First-principles data

According to DD-PBE0 on HSE06 geometries, C on Al's site next to La on Al's site in α-Al2O3 (space group R-3c) (charge 0, spin 1/2, about C1 symmetry, nucleus: Al with 6 O at 1.76 to 2.05 Å, 2.44 Å from the atom with the most spin) has a ²⁷Al nuclear quadrupole coupling constant (NQCC) of -8.41 MHz and a spin density integrated over the atom's Voronoi cell of 0.003 electrons.
According to r2SCAN on HSE06 geometries, Na on Al's site in wurtzite AlN (space group P63mc) (charge +2, spin 1, about C3v symmetry, nucleus: Al with 4 N at 1.86 to 1.89 Å, 1.89 Å from the atom with the most spin, mean of 6 alike) (remark: the ground state is unsure; may be spin-contaminated) has a ²⁷Al nuclear quadrupole coupling constant (NQCC) of 4.22 MHz and a spin density integrated over the atom's Voronoi cell of -0.004 electrons.